First-principles data

Si2N2O on (001)-oriented Si, Si dangling bond (backed by three Si, a centre of the Pb family) near the interface, 0.8 Å into the Si from interface 1, total charge 0, reaction: Si-H + HF → Si-F + H2
functional: HISS
remark: one path at one site in one model; an end point may not be fully relaxed; the path dips below its start; not checked against measurements
EFS − EIS: -0.90 eV

gas-phase dissociation Pd(PMe3)⁺ → Pd⁺ + PMe3
functional: ωB97M-V//ωB97X-D3(BJ)
remark: not checked against measurements; unsure, as CCSD(T) disagrees
ΔE of dissociation at 0 K: 3.43 eV